Task: estimate the r²SCAN result for the vacancy-C pair (VAl–CN) in 2H-aluminum nitride (μ_tot(q = 0) = 0 μB, μ_tot(q = -1) = 1 μB, q = 0 in a metastable atomic configuration) (remark: one charge is never the lowest (negative U); the same atoms are lower as another defect; a lower electronic state was found).
Answer: ΔQ (0/-1) 0.69 amu^½ Å and maximum atomic displacement between charge states 0 and -1 0.06 Å